Task: estimate the r2SCAN+rVV10 result for a 4-atom In cluster on bare NiSi(010), in the setting Pnma, whose b is the shortest axis (adsorption only, no surface reaction) (remark: this method missed its lab check; a larger cell may hold a lower, longer shape; the thin slab distorts; the surface is metastable, as it has a lower form).
Answer: energy of the heaped or upright form less the flat-lying form 1.00 eV

Q: What does rev-vdW-DF2 give for Al_6 cluster on the bare buckled-dimer Si(100) surface in its p(2×2) cell (adsorption only, no surface reaction) (remark: the same calculation in r2SCAN+rVV10 missed its lab check; the flat form isn't level)?
A: The energy of the heaped or upright form less the flat-lying form is 1.25 eV.

Q: What does RPBE give for adsorbed Au cluster of size n = 4 on Mo(110) (adsorption only, no surface reaction) (remark: the same calculation in r2SCAN+rVV10 missed its lab check; a larger cell may hold a lower, longer shape)?
A: The energy of the heaped or upright form less the flat-lying form is 0.73 eV.

Task: estimate the PBEsol result for an adsorbed Rh3 cluster on otherwise adsorbate-free wurtzite ZnO(10-10) (adsorption only, no surface reaction) (remark: the same calculation in r2SCAN+rVV10 missed its lab check).
Answer: energy of the heaped or upright form less the flat-lying form 0.95 eV

Task: estimate the PBEsol result for a cluster of 4 W atoms on TiN(111) where the next N layer is replaced in full by NH (adsorption only, no surface reaction) (remark: the same calculation in r2SCAN+rVV10 missed its lab check; a larger cell may hold a lower, longer shape; rests on an intact structure that is metastable against reacting with the surface; an idealized termination).
Answer: energy of the heaped or upright form less the flat-lying form -4.98 eV

Q: What does PBEsol give for adsorbed Ru cluster of size n = 4 on Cu(100) (adsorption only, no surface reaction) (remark: the same calculation in r2SCAN+rVV10 missed its lab check; its magnetic state differs between methods)?
A: The energy of the heaped or upright form less the flat-lying form is 2.55 eV.

Task: estimate the PBEsol result for Sn_6 adsorbed on F-covered α-cristobalite SiO<sub>2</sub>(101) (4.9 F/nm²) (adsorption only, no surface reaction) (remark: the same calculation in r2SCAN+rVV10 missed its lab check; the flat form isn't level).
Answer: energy of the heaped or upright form less the flat-lying form -1.66 eV

Q: What does r2SCAN+rVV10 give for adsorbed W cluster of size n = 4 on Ir(111) (adsorption only, no surface reaction) (remark: this method missed its lab check)?
A: The energy of the heaped or upright form less the flat-lying form is 1.05 eV.

Q: What does PBEsol give for W_2 cluster supported on a MoSe<sub>2</sub> monolayer (adsorption only, no surface reaction) (remark: the same calculation in r2SCAN+rVV10 missed its lab check; rests on an intact structure that is metastable against reacting with the surface)?
A: The energy of the heaped or upright form less the flat-lying form is 0.15 eV.

Task: estimate the r2SCAN+rVV10 result for a 2-atom Re cluster on bare α-Al2O3(0001) (unreacted with the surface) (remark: this method missed its lab check; the flat form isn't level).
Answer: energy of the heaped or upright form less the flat-lying form 0.78 eV

Q: What does r2SCAN+rVV10 give for Cu_4 cluster on the clean distorted cubic TaN(100) surface (adsorption only, no surface reaction) (remark: this method missed its lab check; the slab's magnetism may be an artefact; a soft, vacancy-free slab, unlike the real crystal)?
A: The energy of the heaped or upright form less the flat-lying form is 0.50 eV.

Q: What does r2SCAN+rVV10 give for a 4-atom Cu cluster on Ge(100)-(2×1), with one H on each dimer atom (unreacted with the surface) (remark: this method missed its lab check; may include a change of the surface itself; an atom lies within the surface; rests on an intact structure that is metastable against reacting with the surface; the flat form isn't level)?
A: The energy of the heaped or upright form less the flat-lying form is 0.29 eV.